DFT results

## Ag_Ti in TiSi2(131) (C54 phase, Si/Ti termination, site depth 4.6 Å), indexed with a < b < c
BEEF-vdW on rescaled rev-vdW-DF2 geometries results
remark: the same calculation in rev-vdW-DF2 missed its lab check on pure metals
Ag-for-Ti substitution energy vs. solid silver and titanium: 3.21 eV

## Ag_Si in tetragonal MoSi2(110) (Mo/Si termination, site depth 4.5 Å)
RPBE on rescaled rev-vdW-DF2 geometries results
remark: the same calculation in rev-vdW-DF2 missed its lab check on pure metals; run without spin, though it may be magnetic
Ag-for-Si substitution energy vs. solid silver and silicon: 3.12 eV